Simulation summary

r2SCAN+rVV10 run on RbNiPS4 (space group I4/mcm) finished: quadrupole coupling size (S) = 26.5 MHz, highest NQR line (S) = 14.3 MHz